Task: estimate the DFT-r2SCAN result for Ti (space group Im-3m).
Answer: bulk modulus 101 GPa
In the lab, Ti (Im-3m) shows a bulk modulus of 89.6 GPa (β, adiabatic, just above the α-β transformation temperature).

Task: estimate the MACE-MPA-0 (machine-learned potential) result for FeNi$_2$Cu (space group R3m).
Answer: bulk modulus 167 GPa